First-principles data

1. hexagonal YRuSn in P-62m, no. 189: DFT (r2SCAN) calculated band-gap energy 0.00 eV
2. triclinic BaZnSi3O8 in P-1, no. 2: DFT (r2SCAN) size of the Zn NMR quadrupolar coupling CQ 13.8 MHz, maximum zinc nuclear quadrupole resonance (NQR) frequency 3.73 MHz
3. LiW6CCl18 in P1: r2SCAN+U elastic constant C45 -0.3 GPa, elastic constant C46 -0.4 GPa, elastic constant C56 0.0 GPa
4. monoclinic Ac2VN3 in C2/c, no. 15: DFT (r2SCAN) magnitude of ms(V) with SOC 0.42 μB, net spin magnetisation including spin-orbit coupling 0.75 μB per formula unit
5. BaTeS2O8 in C2/m: DFT (r2SCAN) average Bader volume of Ba 26.1 Å^3, average Bader volume of Te 24.7 Å^3, average Bader volume of S 3.5 Å^3, average Bader volume of O 14.9 Å^3
6. GdTiO3Cl in C2/m: DFT (r2SCAN) valence-band separation Ev1 − Ev2 within the VBM spin channel 0.00 eV
7. rhombohedral Tl2ThU3O12 in R-3m, no. 166: r2SCAN shifted to the HSE06 gap + spin-orbit coupling static index of refraction (electronic only) 1.97, optical permittivity ε_opt 3.90, refractive index at 589 nm 2.04, double refraction at long wavelengths 0.010, Δn at 589 nm 0.004, Abbe coefficient 21
8. LaYI5 in P21/m: r2SCAN+rVV10 mean atomic volume 38.1 Å³ per atom
9. orthorhombic Al2TiBr8 in Pnnm, no. 58: r2SCAN+U+rVV10 average Bader volume of Al 5.4 Å^3, average Bader volume of Ti 13.0 Å^3, average Bader volume of Br 38.8 Å^3
10. orthorhombic LaNiSi3 in Cmmm, no. 65: DFT (r2SCAN) imaginary part of the dielectric constant due to interband transitions at 3 eV 13, imaginary part of the dielectric constant due to interband transitions at 5 eV 12
11. monoclinic Ba4PNI2 in P2/m, no. 10: r2SCAN+rVV10 shifted to the HSE06 gap calculated blueshift of the absorption onset from the bandgap 0.21 eV, absorption threshold for vertical transitions at α = 10 μm⁻¹ 2.75 eV, coefficient of direct absorption for 589 nm light 2.0 per μm, maximum theoretical PV efficiency for a 0.5-micrometer-thick absorber (direct absorption only) 20.9 %
12. rhombohedral MgAu4Zn2Al in R-3m, no. 166: DFT (r2SCAN) average Bader volume of Mg 5.5 Å^3, average Bader volume of Au 23.2 Å^3, average Bader volume of Zn 12.1 Å^3, average Bader volume of Al 6.6 Å^3
13. trigonal BaZn3(BO3)2F2 in P-3, no. 147: DFT (r2SCAN) me* (∥ ab) 0.44 m_e, c-axis electron effective mass 0.51 m_e
14. LiSrPdF6 in C2: DFT (r2SCAN) total magnetic moment per atom 0.11 Bohr magnetons per atom
15. rhombohedral Y3MgIn4Te8 in R-3m, no. 166: r2SCAN+rVV10 average Bader volume of Y 16.6 Å^3, average Bader volume of Mg 7.2 Å^3, average Bader volume of In 27.4 Å^3, average Bader volume of Te 42.9 Å^3
16. orthorhombic NiRh2F11 in Iba2, no. 45: r2SCAN+U+rVV10 electron effective mass along a 4.1 m_e, electron effective mass along the b axis 25 m_e, c-axis electron effective mass 41 m_e